DFT results

S2 W1 (space group R-3m) was studied in PBE, where its density of electronic states g(E) within roughly 0.2 eV on either side of the Fermi level equals 0.347 states/eV per atom and its average electron speed at the Fermi level equals 4.569 10⁵ m/s.
Within PBEsol, Ge2 O6 Sn1 (space group C222) is found to have a formation energy from the elements of -1.48 eV/atom.
Within PBEsol, m-ZrO<sub>2</sub> (+1.5% uniaxial strain parallel to [010]) is found to have a conduction-band effective mass of 1.25 m₀.
Ag1 Cu1 Ni4 Sn2 (space group R-3m) (+1.5% uniaxial strain parallel to [0001]) was studied in PBEsol, where its mean ε<sub>trans</sub> equals -0.404 %.
Within r2SCAN, Mo1 Ru3 (space group P3m1) is found to have a volume per atom of 14.1 Å³/atom.
C1 Cu2 V4 (space group Fd-3m) was studied in PBE, where its maximum site-projected spin moment equals 0.000 μB.
Within MACE-MPA-0 (machine-learned potential), Ag1 Au1 Bi2 Sn6 (space group C2) (remark: without LO-TO splitting) is found to have a highest-frequency Γ mode without LO–TO splitting of 118 cm⁻¹.
Within SevenNet-l3i5 (machine-learned potential), La1 Li1 O6 Ta2 (space group P4/mmm) is found to have a formation energy from the elements of -2.71 eV/atom.
Within r2SCAN+rVV10, As1 In3 P1 Sb1 (space group Imm2) (remark: doubtful: it includes the strain energy of another functional's geometry) is found to have a formation energy from the elements of -0.26 eV/atom.
Hg1 S3 Se1 Zn3 (space group P3m1) (+1% uniaxial strain parallel to [1-100]) was studied in PBEsol, where its volume per atom equals 21.5 Å³/atom.
Within PBE+D3(BJ), Al1 As2 B7 N6 (space group Pm) (same cell size and shape as AlB<sub>7</sub>N<sub>6</sub>P<sub>2</sub>) is found to have a density of electronic states g(E) within roughly 0.4 eV on either side of the Fermi level of 0.118 states/eV per atom.
Within PBEsol, Al1 In4 P1 Sb4 (space group P4mm) (at 2 GPa) is found to have a volume per atom of 24.8 Å³/atom.